DFT results

## Sc6Fe16Ga7 (Fm-3m, cubic)
r2SCAN meta-GGA results
net magnetic moment: 1.34 μB/atom

## Mg3SeS2 (Cc, monoclinic)
HSE06 hybrid DFT results
formation energy: -1.51 eV/atom

## SrHfO3 (strontium hafnate) (R-3c, rhombohedral)
DD-r2SCANH with spin-orbit coupling results
excess of the least direct gap over the band gap by DD-r2SCANH: 0.00 eV

## TlBaCu4Se4 (Cmmm, orthorhombic)
r2SCAN meta-GGA results
volume: 21.4 Å³/atom

## Mg3CdZn4Si6As12S2 (P1, triclinic), gap: own, wavelength: 589, thickness: 500
r2SCAN with independent particles and r2SCANh's gap, where absorption reaches 1 per μm results
remark: by direct transitions alone, 0.14 eV above the indirect gap
photon energy at which absorption reaches 1 per μm: 2.53 eV

## Ta2O3N (Pn-3m)
r2SCAN meta-GGA results
volume: 10.2 Å³/atom

## Cs3NaHf2O6 (Ima2, orthorhombic)
r2SCAN meta-GGA results
bulk modulus: 37 GPa

## ZnGe(BO3)2 (R-3, rhombohedral)
r2SCAN meta-GGA results
shear modulus: 91 GPa
Young's modulus: 235 GPa

## GaSe (gallium selenide) (P-3m1, trigonal)
r2SCAN with independent particles and HSE06's gap, where absorption reaches 1 per μm results
remark: 0.31 eV above the gap
photon energy at which absorption reaches 1 per μm: 1.87 eV

## Ta2O3Cl3 (P4/mmm, tetragonal), gap: G0W0, wavelength: 589, thickness: 500
r2SCAN with independent particles and G0W0's gap, at 589 nm results
refractive index at 589 nm, if that lies below the direct gap: 1.78
birefringence at 589 nm, if that lies below the direct gap: 0.022

## Mg3BeS4 (R3m, rhombohedral)
r2SCAN meta-GGA results
formation energy: -1.45 eV/atom

## ZnSc2O4 (Fd-3m, cubic), temperature: 300, mass of: Zn, mass: 200.0
Boltzmann equation in r2SCAN, with Zn's mass set to 200 results
mean lattice thermal conductivity at 300 K by the Boltzmann equation in r2SCAN, with one element's mass changed: 11.85 W/(m K)
lattice thermal conductivity in its best direction at 300 K by the Boltzmann equation in r2SCAN, with one element's mass changed: 11.85 W/(m K)
lattice thermal conductivity in its worst direction at 300 K by the Boltzmann equation in r2SCAN, with one element's mass changed: 11.85 W/(m K)
ratio of the best direction's lattice thermal conductivity to the worst's at 300 K by the Boltzmann equation in r2SCAN, with one element's mass changed: 1.00
mean lattice thermal conductivity with one isotope of each element at 300 K by the Boltzmann equation in r2SCAN, with one element's mass changed: 12.03 W/(m K)
mean width of the phonons, as a share of their frequency, at 300 K by the Boltzmann equation in r2SCAN, with one element's mass changed: 1.70 %

## NaSc5Ni4Bi4Te2 (P3m1, trigonal), temperature: 300
Boltzmann equation in the hybrid HSE06 results
remark: k-mesh untested
mean lattice thermal conductivity at 300 K by the Boltzmann equation in HSE06: 3.07 W/(m K)
lattice thermal conductivity in HSE06 at 300 K in the worst direction: 0.77 W/(m K)
ratio of the lattice thermal conductivity in HSE06 at 300 K in the best direction to that in the worst: 5.5

## Hf2Ni (I4/mcm), (110) surface, no spin
r2SCAN meta-GGA results
surface energy: 2.21 J/m2

## BeAl3As3Te (Pmn2_1, orthorhombic)
HSEsol results
volume: 22.4 Å³/atom

## (110) Rb2Ba2Mg7Ga4F24 surface (Fd-3m, cubic)
r2SCAN meta-GGA results
surface energy: 0.56 J/m2